First-principles data

r2SCAN+rVV10 gives Y3BiS6 in R-3 (at 300 K) a lattice thermal conductivity within one 100 nm grain (a) of 1.8 W/(m K), a lattice thermal conductivity within one 100 nm grain (b) of 1.8 W/(m K) and a lattice thermal conductivity within one 100 nm grain (c) of 1.8 W/(m K).

r2SCAN meta-GGA gives NaBeAs in P6$_{3}$/mmc (300 K) a lattice thermal conductivity (a) of 14 W/(m K), a lattice thermal conductivity (b) of 14 W/(m K) and a lattice thermal conductivity (c) of 3.0 W/(m K).

r2SCAN with spin–orbit coupling predicts that tetradymite-type Bi$_{2}$Te$_{2}$Se in R$\bar{3}$m (remark: The undoped crystal's own electrons and holes change the coefficient by 10 μV/K or more up to 10¹⁸ per cm³ at 300 K, up to 10¹⁹ at 600 K and up to 10²⁰ at 900 K, and the second set's often at heavier doping and lower temperature too. Those values, of which some even have their sign reversed, hang on the gap, and on giving electrons and holes the same relaxation time. r2SCAN usually makes a gap too narrow. HSE06 gives these bands a gap of 0.27 eV) has a undoped Seebeck coefficient (300 K) of -26 μV/K, a undoped Seebeck coefficient (600 K) of -16 μV/K and a undoped Seebeck coefficient (900 K) of -12 μV/K.

r2SCAN meta-GGA predicts that CuCrS$_{2}$ in R3m has a vibrational free energy (50 K) of 41 meV/atom, a vibrational free energy (100 K) of 38 meV/atom, a vibrational free energy (200 K) of 23 meV/atom, a vibrational free energy (298 K) of -1 meV/atom, a vibrational free energy (600 K) of -118 meV/atom and a vibrational free energy (1000 K) of -331 meV/atom.

HSE06 with spin–orbit coupling predicts that hole carriers in Mg$_{2}$HfO$_{4}$ in Fd$\bar{3}$m has a Seebeck coefficient at 300 K (doping 1e+18 per cm³) of 760 μV/K, a Seebeck coefficient at 300 K (doping 1e+19 per cm³) of 562 μV/K, a Seebeck coefficient at 300 K (doping 1e+20 per cm³) of 364 μV/K and a Seebeck coefficient at 300 K (doping 1e+21 per cm³) of 176 μV/K.

HSE06 with spin–orbit coupling gives electrons in BaSn3O4 in P-62c a highest power factor over relaxation time (300 K) of 12 ×10¹⁰ W/(m K² s), a highest power factor over relaxation time (600 K) of 28 ×10¹⁰ W/(m K² s) and a highest power factor over relaxation time (900 K) of 43 ×10¹⁰ W/(m K² s).

r2SCAN with spin–orbit coupling predicts that electron carriers in InBi in P4/nmm (remark: The undoped crystal's own electrons and holes change the coefficient by 10 μV/K or more up to 10²⁰ per cm³ at 300 K, up to 10²¹ at 600 K and up to 10²¹ at 900 K, and the second set's often at heavier doping and lower temperature too. Those values, of which some even have their sign reversed, hang on the overlap, and on giving electrons and holes the same relaxation time. r2SCAN can close a real gap. HSE06 gives these bands no gap) has a Seebeck coefficient at 600 K (doping 1e+18 per cm³) of 40 μV/K, a Seebeck coefficient at 600 K (doping 1e+19 per cm³) of 39 μV/K, a Seebeck coefficient at 600 K (doping 1e+20 per cm³) of 28 μV/K and a Seebeck coefficient at 600 K (doping 1e+21 per cm³) of -58 μV/K.

r2SCAN meta-GGA gives SrMg$_{2}$Al$_{2}$N$_{4}$ in Cm (remark: signs depend on the cell's orientation) a Pockels coefficient (r33) of 0.68 pm/V, a Pockels coefficient (r13) of 0.56 pm/V, a Pockels coefficient (r23) of 0.32 pm/V and a Pockels coefficient (r42) of 0.07 pm/V.

r2SCAN meta-GGA predicts that K2Nb3O5Cl7 in C2/c has a mean phonon frequency (K) of 68 cm-1, a mean phonon frequency (Nb) of 241 cm-1, a mean phonon frequency (O) of 420 cm-1 and a mean phonon frequency (Cl) of 161 cm-1.

r2SCAN+U with spin–orbit coupling gives Ca$_{2}$Ni$_{3}$O$_{8}$ in C2/m (remark: The undoped crystal's own electrons and holes change the coefficient by 10 μV/K or more up to 10¹⁹ per cm³ at 900 K, and the second set's often at heavier doping and lower temperature too. Those values hang on the gap, and on giving electrons and holes the same relaxation time. HSE06 gives these bands a gap of 2.47 eV) a undoped Seebeck coefficient with scattering by density of states (600 K) of -187 μV/K and a undoped Seebeck coefficient with scattering by density of states (900 K) of -172 μV/K.

HSE06 with spin–orbit coupling predicts that hole carriers in Ba$_{4}$Sn$_{3}$O$_{10}$ in I4/mmm has a Seebeck coefficient at 600 K (doping 1e+18 per cm³) of 821 μV/K, a Seebeck coefficient at 600 K (doping 1e+19 per cm³) of 623 μV/K, a Seebeck coefficient at 600 K (doping 1e+20 per cm³) of 424 μV/K and a Seebeck coefficient at 600 K (doping 1e+21 per cm³) of 226 μV/K.

r2SCAN meta-GGA predicts that LaGaOS$_{2}$ in Pca2$_{1}$ has an electronic permittivity of 5.41, an ionic permittivity of 9.11, a refractive index of 2.33, a birefringence of 0.081, a reflectance below the gap of 0.159 and an electronic polarisability of 14.4 Å³ per formula unit.

r2SCAN meta-GGA gives YPtP in P-6m2 a vibrational free energy (50 K) of 31 meV/atom, a vibrational free energy (100 K) of 26 meV/atom, a vibrational free energy (200 K) of 5 meV/atom, a vibrational free energy (298 K) of -26 meV/atom, a vibrational free energy (600 K) of -166 meV/atom and a vibrational free energy (1000 K) of -410 meV/atom.

r2SCAN with spin–orbit coupling gives holes in LiBaP in P63/mmc a Seebeck coefficient at 300 K (doping 1e+18 per cm³) of 460 μV/K, a Seebeck coefficient at 300 K (doping 1e+19 per cm³) of 272 μV/K, a Seebeck coefficient at 300 K (doping 1e+20 per cm³) of 126 μV/K and a Seebeck coefficient at 300 K (doping 1e+21 per cm³) of 48 μV/K.

HSE06 with spin–orbit coupling predicts that hole carriers in LiAs in P2$_{1}$/c has a highest power factor over relaxation time (300 K) of 8.8 ×10¹⁰ W/(m K² s), a highest power factor over relaxation time (600 K) of 22 ×10¹⁰ W/(m K² s) and a highest power factor over relaxation time (900 K) of 36 ×10¹⁰ W/(m K² s).

r2SCAN meta-GGA gives BaMg$_{2}$V$_{2}$O$_{8}$ in R$\bar{3}$ (600 K) a median free path (heat carriers) of 3.4 nm, a median speed (heat carriers) of 2.6 km/s and a median lifetime (heat carriers) of 1.2 ps.

r2SCAN meta-GGA predicts that Ca$_{3}$VN$_{3}$ in Cmcm (600 K) has a lattice thermal conductivity within one 100 nm grain (a) of 2.6 W/(m K), a lattice thermal conductivity within one 100 nm grain (b) of 3.0 W/(m K) and a lattice thermal conductivity within one 100 nm grain (c) of 3.5 W/(m K).

r2SCAN meta-GGA gives IrSiSe in P2$_{1}$/c a strongest infrared line of 363 cm-1, a strongest infrared line's intensity of 446 km/mol, a total infrared intensity of 1401 km/mol and a highest polar longitudinal frequency of 477 cm-1.

HSE06 with spin–orbit coupling gives holes in Rb2AgNbS4 in Fddd a Seebeck coefficient at 600 K (doping 1e+18 per cm³) of 727 μV/K, a Seebeck coefficient at 600 K (doping 1e+19 per cm³) of 528 μV/K, a Seebeck coefficient at 600 K (doping 1e+20 per cm³) of 332 μV/K and a Seebeck coefficient at 600 K (doping 1e+21 per cm³) of 151 μV/K.

HSE06 with spin–orbit coupling gives electron carriers in Mg$_{6}$HfS$_{8}$ in Fm$\bar{3}$m a Seebeck coefficient at 600 K (doping 1e+18 per cm³) of -720 μV/K, a Seebeck coefficient at 600 K (doping 1e+19 per cm³) of -522 μV/K, a Seebeck coefficient at 600 K (doping 1e+20 per cm³) of -324 μV/K and a Seebeck coefficient at 600 K (doping 1e+21 per cm³) of -133 μV/K.

r2SCAN with spin–orbit coupling predicts that electrons in AgBi3S5 in C2/m (remark: The undoped crystal's own electrons and holes change the coefficient by 10 μV/K or more up to 10¹⁹ per cm³ at 600 K and up to 10¹⁹ at 900 K, and the second set's often at heavier doping and lower temperature too. Those values hang on the gap, and on giving electrons and holes the same relaxation time. r2SCAN usually makes a gap too narrow. HSE06 gives these bands a gap of 0.64 eV) has a highest power factor over relaxation time (300 K) of 4.1 ×10¹⁰ W/(m K² s), a highest power factor over relaxation time (600 K) of 10 ×10¹⁰ W/(m K² s) and a highest power factor over relaxation time (900 K) of 15 ×10¹⁰ W/(m K² s).

r2SCAN meta-GGA gives Sr$_{2}$GdSbO$_{6}$ in P2$_{1}$/c a volume of 14 Å³/atom.

r2SCAN with spin–orbit coupling predicts that Hg$_{2}$SeS in I$\bar{4}$2d (remark: The undoped crystal's own electrons and holes change the coefficient by 10 μV/K or more up to 10¹⁹ per cm³ at 300 K, up to 10²⁰ at 600 K and up to 10²⁰ at 900 K, and the second set's often at heavier doping and lower temperature too. Those values, of which some even have their sign reversed, hang on the gap, and on giving electrons and holes the same relaxation time. r2SCAN can close a real gap. HSE06 gives these bands a gap of 0.01 eV) has a undoped carriers of each sign (300 K) of 2.7e+18 per cm³, a undoped carriers of each sign (600 K) of 8.7e+18 per cm³ and a undoped carriers of each sign (900 K) of 1.9e+19 per cm³.

r2SCAN+U+rVV10 predicts that Sr$_{3}$Fe$_{2}$O$_{5}$Br$_{2}$ in I4/mmm has a rms displacement at 298 K (Br, c) of 0.110 Å and a rms displacement at 298 K (Br, perpendicular to c) of 0.096 Å.

r2SCAN meta-GGA gives Pr$_{2}$SiO$_{4}$(CN$_{2}$) in P$\bar{1}$ a rms displacement at 298 K (Pr, a) of 0.069 Å, a rms displacement at 298 K (Pr, b) of 0.074 Å, a rms displacement at 298 K (Pr, c) of 0.076 Å, a rms displacement at 298 K (Si, a) of 0.064 Å, a rms displacement at 298 K (Si, b) of 0.070 Å and a rms displacement at 298 K (Si, c) of 0.065 Å.

r2SCAN+rVV10 and r2SCAN predicts that CaYAsSe in R3m has a largest longitudinal e of 0.15 C/m², a largest longitudinal d of 1.3 pC/N, a largest shear d of 2.6 pC/N, a size of hydrostatic d of 0.2 pC/N, a largest longitudinal g of 7.9 mV m/N and a largest thickness coupling k2 of 0.1 %.

r2SCAN meta-GGA predicts that Ba$_{2}$Zn in I4/mmm has a phonon energy below which half of the resistivity at 77 K lies of 7.8 meV.

HSE06 with spin–orbit coupling predicts that hole carriers in MgHg$_{2}$CdSe$_{4}$ in I$\bar{4}$2m has a Seebeck coefficient at 300 K (doping 1e+18 per cm³) of 504 μV/K, a Seebeck coefficient at 300 K (doping 1e+19 per cm³) of 311 μV/K, a Seebeck coefficient at 300 K (doping 1e+20 per cm³) of 143 μV/K and a Seebeck coefficient at 300 K (doping 1e+21 per cm³) of 47 μV/K.

r2SCAN with spin–orbit coupling gives hole carriers in Sr-åkermanite (Sr$_{2}$MgSi$_{2}$O$_{7}$) a Seebeck coefficient at 900 K (doping 1e+18 per cm³) of 852 μV/K, a Seebeck coefficient at 900 K (doping 1e+19 per cm³) of 654 μV/K, a Seebeck coefficient at 900 K (doping 1e+20 per cm³) of 456 μV/K and a Seebeck coefficient at 900 K (doping 1e+21 per cm³) of 257 μV/K.

r2SCAN meta-GGA predicts that AgTaTeO$_{6}$ in P$\bar{3}$1c has a strongest infrared line of 457 cm-1, a strongest infrared line's intensity of 2967 km/mol, a total infrared intensity of 7024 km/mol and a highest polar longitudinal frequency of 696 cm-1.

r2SCAN+U predicts that manganite (MnO(OH)) has a net moment of 0.0 μB/atom.

r2SCAN+U gives CoMnCrO$_{4}$ in P4$_{1}$22 (300 K) a frequency below which heat is carried (50%) of 83 cm-1 and a frequency below which heat is carried (90%) of 238 cm-1.